Simulation summary

amorphous ternary oxide containing gallium and zinc in a mole ratio of 5 to 1, O atom (bonded to 3 Ga; 2.81 Å from the defect) at an O vacancy (charge 0; the missing O was bonded to 3 Ga; nearest metals Ga at 1.4 Å, Ga at 1.6 Å, Ga at 2.6 Å, Ga at 3.3 Å and Ga at 3.3 Å) | r2SCAN (remark: not checked against measurements; a learned potential made the glass; includes a lasting rearrangement of the glass; with the core hole its sign may differ) | initial-state oxygen 1s core-electron binding energy minus its mean value in the film without defects 0.37 eV | defect-induced initial-state shift in the O 1s binding energy of the same atom -0.15 eV
initially bare rutile GeO2(110), after adsorbing 0.9 HF per nm², 1.07 nm² cell | HSE06//r2SCAN+rVV10 (remark: sensitive to the slab's thickness) | surface-modification-induced change in vacuum level relative to the electrostatic potential at the slab center -0.09 eV
gas-phase protolysis Sc(Me-amd)Cp2 + CH3OH → Sc(CH3O)Cp2 + HMe-amd, HMe-amd: N,N'-dimethylacetamidine, Me-amd: N,N'-dimethylacetamidinate | ωB97M-V//ωB97X-D3(BJ) (remark: this method missed its lab check on transition metals' reaction enthalpies) | ΔH$_{rxn}$ at 298 K 35.0 kJ mol⁻¹ | reaction Gibbs free energy (T = 100 °C, p = 1 bar) 26.8 kJ mol⁻¹ | reaction Gibbs free energy (T = 200 °C, p = 1 bar) 23.9 kJ mol⁻¹ | reaction Gibbs free energy (T = 300 °C, p = 1 bar) 20.9 kJ mol⁻¹ | reaction Gibbs free energy (T = 400 °C, p = 1 bar) 17.8 kJ mol⁻¹
CaAg$_2$ (Imma, #74), monocrystalline with (001) top facet, current flow along [100], zero surface specularity | r2SCAN + a Boltzmann size-effect model (remark: not checked against measurements; its bulk resistivity comes from a calculation that missed its lab check) | ρ$_{film}$ (5 nm, 295 K) 15.8 μΩ·cm | ρ$_{film}$ (10 nm, 295 K) 11.1 μΩ·cm | ρ$_{film}$ (20 nm, 295 K) 8.50 μΩ·cm